Formula	Space group	Case	Theory	Paramagnetic DMFT band gap [eV]	Long-time local moment from DMFT [Bohr magnetons]	Equal-time local moment from DMFT [Bohr magnetons]
ScMnCoSi2	P4/nmm	double counting: fixed, bands: pbesol, kelvin: 600	PBEsol+DMFT at 600 K with a fixed double counting, paramagnetic	0.0	1.93	2.61